Calculated properties

(11-20) Al3BaErN4O3Si surface [P6_3mc, #186] by r²SCAN (remark: 4f levels left out) => ionization potential 5.25 eV
(110) MnO3Si surface [C2/c, #15] by r²SCAN+U => ionization potential 6.12 eV
MgO2 [Pa-3], (100) surface by r²SCAN => ionization potential 5.93 eV
(112) B surface [Pnnm, #58] by r²SCAN => ionization potential 5.27 eV
(10-10) hexagonal GaInO3 surface [P6_3/mmc, #194] by r²SCAN+rVV10 => ionization potential 6.21 eV
(100) Ag2HgSe2SnTe2 surface [C2, #5] by r²SCAN+rVV10 => ionization potential 5.12 eV
Mn3WO6 [R-3], (01-12) surface by r²SCAN+U => ionization potential 4.67 eV
(121) GaGdO3 surface [Pnma, #62] by r²SCAN => ionization potential 6.50 eV
(102) GeIn2N4Zn surface [I-42m, #121] by r²SCAN+rVV10 => ionization potential 5.30 eV
(30-1) As3Ge2Mg2P surface [C2, #5] by r²SCAN+rVV10 => ionization potential 5.32 eV
(111) Cr2O4Si surface [Fddd, #70] by r²SCAN => ionization potential 3.98 eV
(100) Ga2O7Si2 surface [P2_1/c, #14] by r²SCAN+rVV10 => ionization potential 8.46 eV